First-principles data

compound  theory  result
cubic LaSe(100) on tetragonal Sn(100)  r2SCAN+rVV10  interface separation energy 1.59 J/m2; shortest distance across the interface 3.32 Å; V_CPD -1.77 eV
trigonal Er2O2Se(0001) on hexagonal ZnO(0001)A  r2SCAN+rVV10  interface separation energy 2.01 J/m2; shortest distance across the interface 1.99 Å; interface dipole Δ -1.05 eV
Fm-3m SrO(100) on F-43m ZnS(110)  r2SCAN+rVV10  interface separation energy 0.746 J/m2; shortest distance across the interface 1.97 Å; interface dipole Δ -2.34 eV
cubic BAs(110) on rhombohedral GaBO3(10-14)  r2SCAN+rVV10  interface separation energy 1.73 J/m2; shortest distance across the interface 1.43 Å; interface dipole Δ 0.344 eV
hexagonal ZnO(11-20) on trigonal BaZnO2(0001)  r2SCAN+rVV10  interface separation energy 1.58 J/m2; shortest distance across the interface 1.91 Å; interface dipole Δ 0.964 eV
cubic BeS(110) on cubic GaAs(110)  r2SCAN+rVV10  interface separation energy 0.182 J/m2; shortest distance across the interface 3.56 Å; interface dipole Δ -0.00765 eV
α-Ti3SiC2(0001) on hexagonal WC(10-11)  r2SCAN+rVV10  interface separation energy 4.82 J/m2; shortest distance across the interface 2.34 Å; V_CPD 0.605 eV
rhombohedral NaYS2(0001) on tetragonal BaHfN2(001), coincidence cell 2  r2SCAN+rVV10  interface separation energy 0.754 J/m2; shortest distance across the interface 2.24 Å; interface dipole Δ -0.834 eV